Computed values

[ωB97X-D3(BJ)] gaseous HfBr3⁺, singlet, cation of: hafnium tribromide: Hf-Br distance (center to ligand) = 2.395 Å, Br-Hf-Br angle = 112 degrees
[DD-r2SCAN] cubic BAs, Va_B, in its lowest form at each charge (remark: not checked against measurements): relaxation volume (charge -2, Fermi level at the valence band top) = -1.5 Å³, relaxation volume (charge -2, Fermi level at the conduction band bottom) = 0.6 Å³, slope of the formation energy with tensile biaxial strain in the (001) plane (charge -2, Fermi level at the valence band top, minimum over orientations) = -2 meV/%, slope of the formation energy with tensile biaxial strain in the (001) plane (charge -2, Fermi level at the valence band top, maximum over orientations) = 67 meV/%, slope of the formation energy with tensile strain under uniaxial stress along [110] (charge -2, Fermi level at the valence band top, minimum over orientations) = -24 meV/%, slope of the formation energy with tensile strain under uniaxial stress along [110] (charge -2, Fermi level at the valence band top, maximum over orientations) = 90 meV/%
[PBE0-D3(BJ)/SMD//B3LYP-D4] solution reaction H2O + Si(OH)3(OBF(OH)) → BF(OH)2 + Si(OH)4 (solvent: water), undissociated molecules at 1 mol/L in pure water, no explicit solvent (remark: checked against only a few measurements): Gibbs energy of reaction at 25 °C = -11.1 kJ/mol
[PBE0-D3(BJ)/SMD//B3LYP-D4 with 12 explicit outer waters] aqueous-phase cathodic half-reaction [Ce(OH)3(H2O)4]⁺ + H⁺ + e⁻ → [Ce(OH)2(H2O)5]⁺ (remark: the method's mean absolute error on like measurements is 0.19 V): standard reduction potential vs SHE = 1.49 V
[DD-r2SCAN] monoclinic HfO2 (space group P21/c), C on O's site, on the O site with 4 Hf neighbours at a mean 2.20 Å, net spin 1 μB at charge -1 and 0 μB at charge -2 (remark: one charge is never the lowest (negative U)): mass-weighted displacement ΔQ between the charge states (-1/-2) = 2.49 amu^½ Å, largest displacement of an atom between the charge states (-1/-2) = 0.10 Å
[LAK on r2SCAN geometries] a-InGaZnO4, In atom (bonded to 5 O; 3.81 Å from the defect) at an O vacancy holding one H (charge -1; as H on metal; the missing O was bonded to 1 In, 1 Ga and 1 Zn; nearest metals In at 1.5 Å, Ga at 1.6 Å, Ga at 2.6 Å, Ga at 3.5 Å and Ga at 3.6 Å) (remark: such values missed their lab check, which had only other elements; a learned potential made the glass; the structure isn't a minimum in HSE06; metals trap two of the electrons, and in HSE06 such forms are almost never as stable as charge +1): quadrupole coupling C_Q of ¹¹⁵In = 268 MHz
[transition-state theory on optB88-vdW//r2SCAN+rVV10] amorphous Al2O3 with 7.2 OH per nm², reaction [C2F3O2]* + Mo(CO)6 → [C2F3O2]Mo(CO)5* + CO at a full inhibitor layer of CF3COOH (bound by CF3COOH + OH* → C2O2F3* + H2O; 3.6 per nm²), 1.11 nm² cell, gas at 10 Pa (remark: not checked against measurements; an unconfirmed saddle; one patch of a glass that a learned potential made; the separated products may be too high; the slab has a lower form; with estimated vibrations): log10 of the net rate per site in s⁻¹, ignoring competing reactions (150 °C) = -9.3, log10 of the net rate per site in s⁻¹, ignoring competing reactions (250 °C) = -7.5, log10 of the net rate per site in s⁻¹, ignoring competing reactions (350 °C) = -6.3
[r2SCAN+rVV10] monolayer MoS2, after adsorbing 8.6 O per nm², 1.40 nm² cell (remark: a rebuilt layer, which a real surface needn't reach): highest occupied level of the slab (relative to vacuum) = -7.01 eV, lowest unoccupied level of the slab (relative to vacuum) = -6.82 eV
[r2SCAN-D4//rev-vdW-DF2] solid Al(hmds)(C7H13N)H2 (C7H13N has SMILES C1CN2CCC1CC2), molecular crystal, space group P21/c, 4 formula units per primitive cell, hypothetical packing copied from the Ga analogue (remark: the same calculation in rev-vdW-DF2 missed its lab check on differences between like compounds): static sublimation energy (no vibrations) = 117.6 kJ/mol, sublimation enthalpy at 298 K (estimated as the static energy minus 2RT) = 112.6 kJ/mol, D4 dispersion part of the static sublimation energy = 74.7 kJ/mol
[LAK + Landauer transport] Σ3 (110)/(114)[1-10] asymmetric tilt grain boundary in rock-salt TiN (remark: the same calculation in r2SCAN missed its lab check on pure metals' clean boundaries): specific resistance = 1.50 fΩ m², mean electron reflection probability (incident from the (110) grain) = 65.7 %, mean electron reflection probability (incident from the (114) grain) = 64.0 %, Landauer conductance per area = 0.4336 ×10¹⁵ S/m²
[r2SCAN+rVV10 on rescaled rev-vdW-DF2 geometries] one Cu atom filling a single Ni vacancy 3.8 Å beneath the Si-terminated (111) facet of NiSi2 (remark: the same calculation in rev-vdW-DF2 missed its lab check on pure metals): substitution energy (Cu taken from solid Cu, Ni returned to ferromagnetic solid Ni) = 2.06 eV
[r2SCAN+rVV10//rev-vdW-DF2] AlH(N(CH3)2)* → AlH* + N(CH3)2* on Al/Ni-terminated NiAl(110) (remark: the same calculation in rev-vdW-DF2 missed its lab check): activation barrier from the adsorbed reactant = 1.01 eV
[optB88-vdW//rev-vdW-DF2] adsorbed cyclic CH(SiH)CHCHCHCH on the NiSi(111) surface exposing both Ni and Si (remark: the same calculation in rev-vdW-DF2 missed its lab check): formation energy (against SiH4(g), CH4(g) and H2(g)) = 4.37 eV
[CCSD(T) with measured sublimation enthalpies] reaction MoO2I2(g) + 2 NH3(g) → Mo(s) + N2(g) + 2 H2O(g) + 2 HI(g): reaction enthalpy at 298 K = 0.45 eV
[DFT (r2SCAN)] silicon substituted for nickel at the coincidence interface of NiAl(110) and oxygen-terminated alpha-quartz SiO2(0001), one solute atom per 1.74 nm², matched at 15:8 surface cells, rotated by 30°, SiO2 strained by 2.9% and 0.8% (remark: not checked against measurements; an idealized interface, with no sites tried inside the SiO2; the partner has distorted): segregation energy from a substitutional site in bulk NiAl (negative if bound) (most stable site) = -3.40 eV
[DFT (PBEsol)] sinoite (Si2N2O), Sn_i, in the lowest form on its migration path (remark: not checked against measurements): relaxation volume (charge +2, Fermi level at the valence band top) = 5.5 Å³, relaxation volume (charge +2, Fermi level at the conduction band bottom) = 26.3 Å³